TaF₄ + NCO dissociation channel of the isolated TaF₄(NCO) molecule by PBE0-D3(BJ)//ωB97X-D3(BJ) (remark: not checked against measurements) -> bond dissociation energy at 0 K 4.59 eV
decomposition of chemisorbed or physisorbed AlHCl to surface-bound AlH and Cl on Al/Sc-terminated Al₃Sc(111) by rev-vdW-DF2 -> Al-Cl distance in the transition state (breaking bond) 3.15 Å, magnitude of the transition state's imaginary frequency (rigid slab) 48 cm-1, zero-point correction to the forward barrier -0.04 eV
β-Si₃N₄(0001) slab capped with 6.0 OH/nm² and 6.0 NH/nm², etch step (*N)2(*NH)Si(OH) + HF(g) → (*N)2(*NH)SiF + H2O(g) (HF replacing OH, with a neighbouring group of the surface as the proton's relay), simulation cell of 1.50 nm² by HSE06-D3(BJ)//r2SCAN+rVV10 with a CCSD(T) cluster correction (remark: r2SCAN+rVV10 missed its lab check on barriers; a higher saddle may lie on the way; the saddle covers only a later part of the step; the saddle covers only part of the step; the surface is metastable, as it has a lower form) -> reverse barrier (from the adsorbed products) 2.24 eV
clean cobalt (0001) surface, reaction MoCl5 → MoCl4* + Cl*, 0.84 nm² surface unit cell, gas-phase pressure of 10 Pa by transition-state theory on r2SCAN+rVV10 (remark: this method missed its lab check on sticking probabilities; an upper limit; no saddle was found) -> log10 of the reaction probability per collision (250 °C) 0.0
180° polarization domain wall on (112̄0) in wurtzite-structure ZnO, armchair IDB, ε11 = ε22 = +3% (3 = polar axis) by r2SCAN+rVV10 -> mean bond length of Zn (inside a domain) 1.988 Å, mean bond length of Zn (at the wall) 1.990 Å, mean bond length of Zn (at the moving wall's transition state) 2.003 Å
Zn_BV_N centre in freestanding single-layer hexagonal BN by r2SCAN+rVV10 (remark: such values missed their lab check) -> transition level above valence band (0/-1) 4.23 eV, transition level relative to the vacuum level (0/-1) -1.82 eV
corundum-type Ga₂O₃, substitutional F on the O site, q = +1, w/o free-carrier scattering, directional avg. by r2SCAN + T-matrix and Boltzmann transport (remark: this method missed its lab check on dopants that give free carriers; the defect's scattering is probably a little low) -> threshold defect concentration (lowering the lattice thermal conductivity at 300 K by 10%) 3.7e+20 cm⁻³
adsorbed HF on hydroxylated alpha-Al₂O₃(0001), 15.3 bridging OH/nm², associative (non-dissociative) adsorption at 0.73 nm⁻² by HSE06-D3//r2SCAN+rVV10 (remark: not checked against measurements) -> adsorption energy (negative if bound) -0.89 eV